Calculated properties

DD-PBE0 on HSE06 geometries gives Tc on a lattice site (Tc$_{\mathrm{C}}$) in diamond (carbon) (charge 0, spin 1/2, about D2d symmetry, nucleus: C with 4 C at 1.53 to 1.55 Å, 4.38 Å from the atom with the most spin, mean of 4 alike) an isotropic ¹³C hyperfine coupling constant of 1.05 MHz, a dipolar part of the ¹³C hyperfine interaction, (A∥ − A$_{iso}$)/2 of 0.23 MHz and a spin-up minus spin-down electron count in the atom's Voronoi cell of 0.000 electrons.
HSE06 on r²SCAN geometries gives an O atom (bonded to 2 In and 2 Zn; 2.91 Å from the defect) at interstitial H (charge -1; as a hydroxyl; nearest metals Zn at 2.4 Å, Zn at 2.5 Å, Zn at 2.5 Å, Zn at 2.6 Å and In at 3.0 Å) in In-Zn-O in the amorphous phase (In:Zn at. ratio 2:1) (remark: such values missed their lab check; a learned potential made the glass; it may ionize in a larger cell; metals trap two of the electrons, and in HSE06 such forms are almost never as stable as charge +1) a ¹⁷O C_Q of -2.71 MHz.
HSE predicts that an Ag interstitial (Ag$_{\mathrm{i}}$) in dizinc stannate [P4$_{1}$22] (μ$_{i}$ = μ$_{i}$(pure element) for every species) (remark: a lower state may be missing; the guest may have taken a host atom's site; not checked against measurements) has a defect formation energy at the valence band maximum (q = +3) of -0.51 eV.
r²SCAN+rVV10 predicts that the etch step (*O)SiF3 + F(g) → *O• + SiF4(g) (F• breaking the last Si-O back bond, from the Si side; once the site has reacted with 1 HF) on α-quartz SiO$_{2}$(0001) surface with a coverage of 9.7 F per nm² (surface area of 1.44 nm² per cell) has a q$_{Bader}$(O, reacting atom) at the TS of -1.63 e, a q$_{Bader}$(Si, reacting atom) at the TS of 3.40 e and a q$_{Bader}$(F, reacting atom) at the TS of -0.27 e.
r²SCAN predicts that an unsupported Ø 0.98 nm nanowire with [100] axial orientation, made of platinum monosilicide [Pnma] (wire stoichiometry Pt$_{14}$Si$_{14}$, 28 atoms in the 1D unit cell, temperature 300 K, axial current flow) (remark: not checked against measurements; partly reconstructed from the ideal cut) has a ballistic quantum conductance at ΔE$_{F}$ = -0.2 eV of 3.96 G₀, a ballistic quantum conductance at ΔE$_{F}$ = -0.1 eV of 3.68 G₀, a ballistic quantum conductance at ΔE$_{F}$ = +0.1 eV of 3.30 G₀ and a ballistic quantum conductance at ΔE$_{F}$ = +0.2 eV of 3.54 G₀.
DD-PBE0 predicts that Cl occupying the oxygen site in amorphous 5:1:6 In-Ga-Zn oxide (where the host O had one 1.82 Å bond to Ga and two bonds to In of 2.13 and 2.19 Å) (remark: a learned potential made the glass; not checked against measurements; one site in one model) has a Fermi level, counted upwards from the conduction band minimum, at which the ion takes two electrons and parts into a neutral O vacancy and a distant ion (charge +1) of 0.39 eV.
LAK on r²SCAN geometries predicts that a Ga atom (bonded to 4 O at 1.81 to 1.92 Å) (the 4th highest in coupling of 6 such) in amorphous Ga-Zn oxide (Ga:Zn = 1:1) (defect-free, quenched sample 3) (remark: such values missed their lab check; a learned potential made the glass) has a ⁷¹Ga C_Q of -16.5 MHz.
LAK on r²SCAN geometries gives an O atom (bonded to 2 In and 2 Ga; 3.93 Å from the defect) at an O vacancy (charge 0; the missing O was bonded to 4 In; nearest metals In at 1.8 Å, In at 2.0 Å, In at 2.4 Å, In at 2.6 Å and In at 3.3 Å) in In-Ga-O in the amorphous phase (In:Ga at. ratio 3:1) (remark: such values missed their lab check; a learned potential made the glass; it may ionize in a larger cell) a ¹⁷O C_Q of 3.06 MHz.
r²SCAN+rVV10//rev-vdW-DF2 predicts that MoF$_{6}$ adsorbed on Mo(321) with an F precoverage of 10.8 nm⁻² (in-plane cell area 1.11 nm²) (remark: the same calculation in rev-vdW-DF2 missed its lab check on clean surfaces; it may split as it lands) has a ΔE$_{ads}$ (negative for stable adsorption) of -1.50 eV.
HSE predicts that a Bi-for-Ti substitution (Bi$_{\mathrm{Ti}}$) in anatase (titanium(IV) oxide) (N↑ − N↓ equivalent to 1 μB at q = 0 and 0 μB at q = -1) (remark: one charge is never the lowest (negative U); the host also self-traps holes; such barriers missed their lab check, and real ones can be far lower) has a classical hole capture barrier at charge -1 from the configuration coordinate diagram of 0.70 eV and a Marcus barrier for valence-band hole capture by the -1 charge state of 0.55 eV.
rev-vdW-DF2 predicts that the reaction TiF2* + H* → TiF* + HF* on Si/Ti-terminated C54-TiSi2(131) (axes a < b < c) (remark: this method missed its lab check) has an E$_{a}$ relative to separately adsorbed reactants of 2.69 eV.
rev-vdW-DF2 gives CH3C(CH2)CH2 adsorbed on Al/Cu-terminated θ-CuAl2(101) (remark: the surface itself rearranges) a sum of net atomic Bader charges over the adsorbate of -0.65 e, a work function change upon adsorption at one adsorbate per 1.41 nm² of -0.39 eV and an upper end of the adsorbate's harmonic vibrational spectrum of 3108 cm-1.
HSE06 ΔSCF on r²SCAN+rVV10 geometries predicts that a C atom (bonded to 3 H and Al, and to Zr of the surface) of intact adsorbed AlMe2Cl on bare monoclinic-phase ZrO$_{2}$ ($\bar{1}$11) substrate (θ = 0.75 nm⁻²) (remark: its lab check passed, but had no case like this) has a C 1s core-level binding energy (CLBE, from the surface's pre-adsorption vacuum level, aligned to one measured peak) of 288.63 eV.
rev-vdW-DF2 predicts that the band of the antisymmetric C-H stretch of CH3 bonded to three Ru (one mode per cell) at the reacting site after the step AlMe2(OiPr) → AlMe(OiPr)* + Me* on bare Ru(0001) surface (in-plane cell area of 1.0 nm²) (remark: such values missed their lab check in r2SCAN+rVV10; the product may have lower forms) has a harmonic vibrational frequency of 2780 cm-1.
HSE gives Hf on In's site next to W on In's site in InGaZnO4 [P2/m] (with its cations ordered, on the In site with 6 O neighbours at a mean 2.19 Å and the In site with 6 O neighbours at a mean 2.19 Å, net spin 1 μB at charge +3 and 2 μB at charge +2, in a metastable form at charge +2) (remark: the pair isn't bound at some charges) a charge-state transition level (2+/3+) referenced to the VBM of 2.51 eV and a charge-state transition level (2+/3+) under the CBM of 0.51 eV.
rev-vdW-DF2//r²SCAN+rVV10 predicts that WCl5 adsorbed on chlorinated monoclinic HfO2(-111), with 2.3 terminal Cl and 6.9 bridging Cl per nm² (coverage 0.76 per nm², intact) (remark: not checked against measurements) has a binding energy to the surface (negative if bound) of -0.54 eV.
PBEsol ΔSCF on r²SCAN+rVV10 geometries predicts that an O atom (in C3H7O; bonded to C, and to Ga of the surface) of reacted iPrOH (split into C3H7O (on Ga) and H (on N)) on bare GaN (10$\bar{1}$0) substrate (θ = 1.01 nm⁻²) (remark: its lab check passed, but had no case like this; other products may be lower) has an O 1s core-level binding energy (CLBE, from the surface's pre-adsorption vacuum level, aligned to one measured peak) of 535.43 eV.
binary-encounter-Bethe (BEB) theory on G0W0 levels//ωB97X-D3(BJ) gives gaseous Mo(PhEt) (name: (ethylbenzene)molybdenum) (remark: not checked against measurements) a total electron impact ionisation cross-section at 50 eV of 30.3 Å², a total electron impact ionisation cross-section at 70 eV of 30.9 Å², a total electron impact ionisation cross-section at 100 eV of 29.3 Å², a total electron impact ionisation cross-section at 200 eV of 22.6 Å², a total electron impact ionisation cross-section at 500 eV of 13.0 Å² and a total electron impact ionisation cross-section at 1000 eV of 7.80 Å².
PBEsol on r²SCAN geometries gives Hf diffusion via vacancies in tungsten silicide [I4/mmm] (substitutional on the W site, paired with V_W) (remark: not checked against measurements; an upper bound; activation energies built on it missed their lab check) an in-plane migration barrier, (001) plane of 6.79 eV, an upper bound on the migration barrier for three-dimensional diffusion of 9.65 eV and a highest saddle-point energy for solute jumps, relative to the most stable solute–vacancy pair of 4.97 eV.
r²SCAN+rVV10 with PBEsol's Born charges and ε∞ gives rutile TiO$_{2}$ with 1 Bi_Ti and 1 H_i per 16-f.u. cell (configuration: lowest energy found, geometry: stress-free, space group: P1, axes: ideal rutile with a ≤ b, single domain, 0 K, fixed strain) (remark: this method missed its lab check; the rutile cell can't hold a distortion that may lower it; functionals disagree on how polar it is; the cell is polar, so this may be a frozen ferroelectric's response; undoped rutile TiO2 comes out much too soft) a c-axis relative permittivity between −1 and +1 MV/cm of 276, an induced polarization at 1 MV/cm in the stiffer direction along the c axis of 19.49 μC/cm², a charged energy density at 1 MV/cm along c, in the less polarisable sense of 8.28 J/cm³, an induced polarization at 1 MV/cm in the softer direction along the c axis of 29.27 μC/cm² and a c-axis energy storage density (ESD) at 1 MV/cm for the softer polarity of 11.60 J/cm³.
DD-RSH-CAM gives a vanadium-for-Mo substitution in 2H-molybdenum(IV) telluride (remark: less sure for a partly filled d or f shell; this method missed its lab check) a charge-state transition level (-/0) referenced to the VBM of 0.30 eV and a charge-state transition level (-/0) under the CBM of 0.84 eV.
PBE0-D3(BJ)/SMD//B3LYP-D4 gives hydrolytic cleavage of the tin–oxygen bond of the SnO$_{2}$ model compound Sn(OH)$_{3}$-OSn(OH)$_{3}$ facilitated by aqueous NH$_{3}$ (3 additional explicit water molecules, 1 M etchant, hydrolysis) (remark: this method missed its lab check; includes the metal's uptake of water; the metal may hold too few waters; forms with a further bridge, which can be much lower, were left out) a ΔG(separated reactants → reactant complex) at 25 °C of -108.9 kJ mol⁻¹, a G(TS) − ΣG(isolated reactants) for Sn–O bond cleavage at 25 °C of -64.2 kJ mol⁻¹ and a free energy of the product complex with respect to the isolated reactants at 25 °C of -71.2 kJ mol⁻¹.
r²SCAN+rVV10 gives adsorbed Co cluster of size n = 2 on Si(111) whose top Si atoms each carry one H (lowest-energy motif found, surface reactions not excluded) (remark: an atom lies within the surface; the lowest form lies wholly beneath the top layer; it reacts with the surface, and a lower structure may well be missing) a closest contact with a surface Si atom of 2.27 Å, a q$_{B}$(cluster) of -0.10 e and an energy to detach the cluster from the support with its shape held frozen (positive if bound) of 5.27 eV.
HISS + transition-state theory with r²SCAN prefactors predicts that an O vacancy holding one H in amorphous In-Ta oxide (In:Ta = 5:1) (mean over sites) (remark: a learned potential made the glass; not checked against measurements; in r2SCAN it would probably ionise first at some sites) has a log10 of the hop rate (s⁻¹) for the lowest-barrier H jump between metal atoms, charge state +1, 100 °C of -3.8, a log10 of the hop rate (s⁻¹) for the lowest-barrier H jump between metal atoms, charge state +1, 250 °C of 1.1 and a log10 of the hop rate (s⁻¹) for the lowest-barrier H jump between metal atoms, charge state +1, 400 °C of 3.8.